Calculated properties

Crystal & System & Functional & Remark & Result \\
\hline
bare Mo(110) & reaction SiH3* → SiH2* + H* (further dissociation; following SiH4 → SiH3* + H*; the grafted Si is bonded to three Mo of the surface), 1.12 nm² cell & RPBE//r²SCAN+rVV10 & not checked against measurements & reaction energy -0.18 eV; ΔE_rxn, product at the best site found -0.39 eV \\
AlH(CH3)2* + RhF6* -> AlH(CH3)2F* + RhF5* on Al/Rh-terminated RhAl (110) & - & optB88-vdW//rev-vdW-DF2 & this method puts whole depositions too far uphill; a bond is so stretched that an adsorbate may be little more than its pieces; a pose with a barely broken bond is lower & ΔE_rxn (species adsorbed separately) -3.96 eV \\
hydroxylated α-cristobalite SiO2(101) (4.9 single silanols/nm²) & reaction O-H* + Ru(EtCp)2 → O-Ru(EtCp)* + EtCpH (Ru(EtCp)2 = bis(ethylcyclopentadienyl)ruthenium) at a full inhibitor layer of (dimethylamino)trimethylsilane (bound by SiMe3(NMe2) + H* → SiC3H9* + C2H7N; 2.5 per nm²), less one molecule per cell,, 1.63 nm² cell & rev-vdW-DF2//r²SCAN+rVV10 & not checked against measurements; the separated products may be too high & reaction energy between isolated reactants and isolated products 1.96 eV \\
amorphous HfO2 with 6.7 OH per nm², carrying the product of O-H* + MoO2Cl2 → O-MoO2Cl* + HCl & reaction MoO2Cl* + H2 → MoHO2* + HCl, 1.19 nm² cell & rev-vdW-DF2//r²SCAN+rVV10 & not checked against measurements; one patch of a glass that a learned potential made & reaction energy between isolated reactants and isolated products 1.17 eV \\
elementary step AlBr3* → AlBr2* + Br* at the Al/Sc-terminated (111) surface of Al3Sc & - & r²SCAN+rVV10//rev-vdW-DF2 & this method puts whole depositions too far uphill & ΔE_rxn (species adsorbed separately) -0.23 eV \\
surface reaction CHCHCHCCCHO(ads) + O(ads) → CCHCHCCCHO(ads) + OH(ads) on Rh(211) & - & r²SCAN+rVV10//rev-vdW-DF2 & not checked against measurements; the slab's lower magnetic state isn't used & ΔE_rxn (species adsorbed separately) -0.62 eV \\
bare Cu(111) & reaction Hf(NMe2)4 → C8H23HfN4* + H* (by C-H scission; Hf(NMe2)4 = tetrakis(dimethylamido)hafnium) at a full inhibitor layer of butyl(dimethylamino)dimethylsilane (bound by SiMe2(nBu)(NMe2) → SiC8H20N* + ½ H2; 1.3 per nm²), less one molecule per cell,, 1.48 nm² cell & rev-vdW-DF2//r²SCAN+rVV10 & not checked against measurements; no path to this product was searched & ΔE, separated reactants → adsorbed products -0.56 eV \\
elementary step AlCl2* → AlCl* + Cl* at the Al/Ir-terminated (110) surface of IrAl & - & optB88-vdW//rev-vdW-DF2 & this method puts whole depositions too far uphill & ΔE_rxn (species adsorbed separately) 0.19 eV \\
the reaction Sc(Me-amd)* → Sc(CH3NC(CH3)NCH2)* + H* on Sc/Si-terminated ScSi(010) (axes c < a < b) & Me-amd: N,N'-dimethylacetamidinate & RPBE//rev-vdW-DF2 & this method puts whole depositions too far uphill; the program warned about an electronic state & ΔE_rxn (species adsorbed separately) 0.16 eV \\
clean TiN (100) facet & reaction [CH3O]* + Ru(PhEt)(Et-chd) → [CH3O]Ru(PhEt)* + Et-chd (Ru(PhEt)(Et-chd) = (1-ethyl-1,4-cyclohexadiene)(ethylbenzene)ruthenium) at a full inhibitor layer of trimethoxy(propyl)silane (bound by Si(nPr)(OMe)3 → SiC5H13O2* + CH3O*; 1.7 per nm²), less one molecule per cell,, 1.78 nm² cell & rev-vdW-DF2//r²SCAN+rVV10 & not checked against measurements; the separated products may be too high & reaction energy between isolated reactants and isolated products 2.30 eV \\
Pt(111) + 5.6 Cl nm⁻² (terrace) & etch step *PtCl3 + *Cl → PtCl4(g) (the Pt is an adatom, and takes Cl from the terrace), 1.07 nm² cell & rev-vdW-DF2//r²SCAN+rVV10 & not checked against measurements; its electronic state is in doubt; the open-shell product is less sure & reaction energy with the separated products as the final state 3.88 eV; energy to desorb the gaseous product 3.73 eV; product desorption energy, starting from its lowest-energy adsorption mode found 3.91 eV \\
OH-terminated amorphous TiO2 (4.1 OH nm⁻²) & reaction MoCl5 → MoCl4* + Cl* at a full inhibitor layer of butanethiol (bound by BuSH + OH* → C4H9S* + H2O; 2.7 per nm²), 1.46 nm² cell & optB88-vdW//r²SCAN+rVV10 & not checked against measurements; one patch of a glass that a learned potential made & ΔE, separated reactants → adsorbed products -0.92 eV \\